Computed values

BiI₃ (bismuth triiodide) (No. 147), (0001) in-plane biaxial strain of +2.4% by PBE+D3(BJ) => energy relative to the unstrained cell 3.720 meV/atom, mean in-plane stress, positive in tension 0.524 GPa, hole mass (harmonic mean over directions) 1.581 m_e
ordered AlAs₀.₅Sb₀.₅ (No. 160), (0001) in-plane biaxial strain of +1.5% by PET-OMat-S (machine-learned potential) => energy relative to the unstrained cell 4.410 meV/atom, mean in-plane stress, positive in tension 1.731 GPa
SrSbSe₂F (No. 129), (001) in-plane biaxial strain of +1.2% by PBE+D3(BJ) => energy relative to the unstrained cell 2.328 meV/atom, mean in-plane stress, positive in tension 1.341 GPa
Sc4InAlN6 (Cm), +5.4% shear strain between [100] and [010] by PET-OMAD-S (machine-learned potential) => energy relative to the unstrained cell 10.89 meV/atom, shear stress 5.958 GPa
Ba2SI2 (Ibam), +3% uniaxial strain along [010] by PBE => energy relative to the unstrained cell 3.009 meV/atom, uniaxial stress, positive in tension 0.683 GPa
BaCa2F6 (P-3m1), +1.6% biaxial strain in the (0001) plane by PBEsol => energy relative to the unstrained cell 2.083 meV/atom, mean in-plane stress, positive in tension 1.675 GPa
CoNi₃Ge₂Si₂ (No. 25), uniaxial strain ε = -2.4% along [010] by r2SCAN (remark: doubtful: the k-mesh, or the interpolation on it, may be too coarse) => energy relative to the unstrained cell 0.161 meV/atom
tetragonal calcium titanate perovskite, uniaxial strain ε = +0.75% along [100] by PBEsol => energy relative to the unstrained cell 0.480 meV/atom, uniaxial stress, positive in tension 1.837 GPa
ordered Cd₀.₅Hg₀.₅S₀.₅Te₀.₅ (No. 160), shear strain of +1.5% between the [1-100] and [0001] directions by PBEsol+D3 => energy relative to the unstrained cell 0.159 meV/atom, shear stress 0.131 GPa
Sc₄Al₃N₇ (No. 166), (0001) in-plane biaxial strain of +2% by MACE-MPA-0+D3(BJ) (machine-learned potential) => energy relative to the unstrained cell 13.12 meV/atom, mean in-plane stress, positive in tension 10.20 GPa
ordered Cd₀.₅Zn₀.₅O (No. 156), (0001) in-plane biaxial strain of +0.75% by LDA => energy relative to the unstrained cell 0.633 meV/atom, mean in-plane stress, positive in tension 1.117 GPa
ordered Sn₀.₃₇₅Si₀.₁₂₅Ge₀.₅ (No. 146), (0001) in-plane biaxial strain of -1% by GFN1-xTB (tight binding) => energy relative to the unstrained cell 0.746 meV/atom, mean in-plane stress, positive in tension -0.496 GPa
ordered Hf₀.₅Ti₀.₅B (No. 26), (001) in-plane biaxial strain of -1.5% by PET-OMat-S (machine-learned potential) => energy relative to the unstrained cell 7.737 meV/atom, mean in-plane stress, positive in tension -7.186 GPa
ordered CdS₀.₅Se₀.₂₅Te₀.₂₅ (No. 8), (001) in-plane biaxial strain of -3% by r2SCAN => energy relative to the unstrained cell 11.49 meV/atom, mean in-plane stress, positive in tension -2.062 GPa
PtCuAl₃ (No. 156), (0001) in-plane biaxial strain of -1% by EAM (force field) (remark: doubtful: it relaxed to a cell whose proportions differ from the given one's by over 8%) => energy relative to the unstrained cell 1.646 meV/atom, mean in-plane stress, positive in tension -1.659 GPa
ordered CdS₀.₅Te₀.₅ (No. 156), under biaxial strain of +3% in the (0001) plane, other dimensions fixed by LDA => energy relative to the unstrained cell 17.52 meV/atom, mean in-plane stress, positive in tension 3.041 GPa
Sn3S2Se (Immm), -1% biaxial strain in the (100) plane by PET-OMAD-S (machine-learned potential) => energy relative to the unstrained cell 1.386 meV/atom, mean in-plane stress, positive in tension -0.922 GPa
ordered Hf₀.₂₅Zr₀.₇₅O₂ (No. 25), (010) in-plane biaxial strain of +2% by PET-OMat-S (machine-learned potential) => energy relative to the unstrained cell 6.900 meV/atom, mean in-plane stress, positive in tension 4.462 GPa
Ti₂RuAl₃ (No. 119), (001) in-plane biaxial strain of -1.2% by PET-OMat-S (machine-learned potential) => energy relative to the unstrained cell 2.341 meV/atom, mean in-plane stress, positive in tension -2.045 GPa
ordered Sn₀.₇₅Ge₀.₂₅O₂ (No. 71), (100) in-plane biaxial strain of +0.5% by SevenNet-l3i5+D3(BJ) (machine-learned potential) => energy relative to the unstrained cell 0.518 meV/atom, mean in-plane stress, positive in tension 1.397 GPa
ordered GaTe₀.₂₅Se₀.₇₅ (No. 156), uniaxial strain ε = +2.25% along [11-20] by LDA => energy relative to the unstrained cell 3.220 meV/atom, uniaxial stress, positive in tension 1.805 GPa
Mo₂Fe (No. 69), uniaxial strain ε = +1% along [001] by EAM (force field) => energy relative to the unstrained cell 1.134 meV/atom, uniaxial stress, positive in tension 2.531 GPa
MgLa₂TiO₆ (No. 14), shear strain of +0.75% between the [010] and [100] directions by PBEsol => energy relative to the unstrained cell 0.176 meV/atom, shear stress 0.620 GPa
ordered W₀.₃₇₅Mo₀.₆₂₅ (No. 5), under biaxial strain of +2.4% in the (001) plane, other dimensions fixed by r2SCAN (remark: doubtful) => energy relative to the unstrained cell 34.89 meV/atom
SnGe2O6 (C2/c), +0.5% biaxial strain in the (001) plane by PBEsol => energy relative to the unstrained cell 0.361 meV/atom, mean in-plane stress, positive in tension 0.783 GPa
Hg₃SeTe₂ (No. 156), uniaxial strain ε = -3.6% along [0001] by LDA => energy relative to the unstrained cell 7.386 meV/atom, uniaxial stress, positive in tension -1.972 GPa
ordered In₀.₂₅Ga₀.₇₅Se₀.₅S₀.₅ (No. 156), (0001) in-plane biaxial strain of -1.5% by optB88-vdW => energy relative to the unstrained cell 3.805 meV/atom, mean in-plane stress, positive in tension -1.588 GPa
TiMoN₂ (No. 156), (0001) in-plane biaxial strain of +2.4% by PET-OMat-S (machine-learned potential) => energy relative to the unstrained cell 15.58 meV/atom, mean in-plane stress, positive in tension 9.790 GPa
zinc-blende GaSb (F-43m), -1.5% uniaxial strain along [110] by PBE => energy relative to the unstrained cell 1.575 meV/atom, uniaxial stress, positive in tension -1.115 GPa
In₂GaAl₄P₇ (No. 44), (001) in-plane biaxial strain of +1% by GFN1-xTB (tight binding) => energy relative to the unstrained cell 1.335 meV/atom, mean in-plane stress, positive in tension 0.932 GPa
tetragonal zirconia, uniaxial strain ε = +1% along [001] by PET-MAD-S 1.6 (machine-learned potential) => energy relative to the unstrained cell 0.952 meV/atom, uniaxial stress, positive in tension 2.690 GPa
AgSeVO₅ (No. 57), (100) in-plane biaxial strain of -0.75% by MACE-MPA-0 (machine-learned potential) => energy relative to the unstrained cell 0.601 meV/atom, mean in-plane stress, positive in tension -0.903 GPa